DFT results

Crystal	System	Functional	Remark	Result
N dangling bond (backed by two Si) near the interface of Si$_{3}$N$_{4}$ on the polar faces of Al$_{0.25}$Ga$_{0.75}$N	4.8 Å into the amorphous Si3N4 from interface 2, the N face, (000-1), of Al0.25Ga0.75N against Si3N4, total charge 0, reaction: N• + H2 → N-H + H	DFT-r2SCAN	one path at one site in one model; not checked against measurements	forward barrier 0.06 eV; reverse barrier 0.40 eV; reaction energy (final less initial state) -0.34 eV
amorphous SiO2 with 4.1 OH per nm²	reaction nPrCOOH → C4H7O2* + H* (by O-H scission, opening one of the surface's Si-O bonds; nPrCOOH = butanoic acid), 1.45 nm² cell	optB88-vdW//r²SCAN+rVV10	r2SCAN+rVV10 missed its lab check on barriers; one patch of a glass that a learned potential made; the slab has a lower form	activation barrier (from the adsorbed state) 1.33 eV; transition-state energy (relative to the separated reactants) -0.16 eV
a shorted capacitor of polar (Pca21) Hf0.5Zr0.5O2 (001) between W(110) electrodes	8 cation planes thick, ordered alloy, bcc W strained to fit the film, abrupt single-domain model, polarization counted from cubic fluorite, with Nb in place of all the outermost cations and 1/2 O added for each outermost cation at its top interface, polarized away from the top interface	RPBE on r²SCAN+rVV10 geometries	not checked against measurements	shift of the top interface's electron barrier from the stoichiometric interface's 0.10 eV
Si$_{3}$Ge (P-4m2) at a substitutional B doping level of 1.5×10²¹/cm³ (12.5% of Ge positions)	neutral dopants arranged periodically in an ordered alloy, fixed undoped r2SCAN cell, without spin-orbit interaction	HSE06 on r²SCAN geometries	not checked against measurements	dopant scattering potential for holes (rms matrix element times cell volume, between states 0.81 Å⁻¹ apart and 0.34 eV from the band edge) 30 eV Å³